Calculated properties

AlNi7P (Pmmm, #47); r2SCAN (remark: the magnetic order is undecided); magnetization M: 0.00 Bohr magnetons per atom
ZrPa3N4 (Cmmm, #65); r2SCAN; magnetization M: 0.00 Bohr magnetons per atom
ScCs3Br6 (R-3c, #167); r²SCAN+rVV10; magnetization M: 0.00 Bohr magnetons per atom
ordered Ba0.5Sr0.5Mg2N2 (P-3m1, #164); r2SCAN; magnetization M: 0.00 Bohr magnetons per atom
In3TiSe3S2 (Pm); r²SCAN+rVV10 (remark: the magnetic order is undecided); magnetization M: 0.08 Bohr magnetons per atom
AgMg3Sr2As4 (P3m1, #156); r2SCAN; magnetization M: 0.00 Bohr magnetons per atom
WBS3 (R3m); HSE06+D3; magnetization M: 0.00 Bohr magnetons per atom
CsSr4N8 (Fmmm); r²SCAN+rVV10; magnetization M: 0.00 Bohr magnetons per atom